DFT results

| Crystal | Space group | System | Theory | Remark | Result |
|---|---|---|---|---|---|
| orthorhombic MgIrRuFeC | Pmmm | - | hybrid DFT (HSE06) | not the ground state | bulk modulus B 208 GPa |
| triclinic C10H6Cl2N2S2 | P-1 | pressure: 4 GPa | rVV10 | - | electron effective mass m* 0.71 m₀ |
| HfMnRhGe | F-43m | - | MS2 | - | atomic volume 14.2 Å³/atom |
| cabriite (Pd2CuSn) | - | pressure: 4 GPa | DFT-PBEsol | - | mean density of states in a window of roughly ±0.4 eV centred on EF 0.453 states/eV per atom; H − H(P4/mmm) 29.67 meV atom⁻¹ |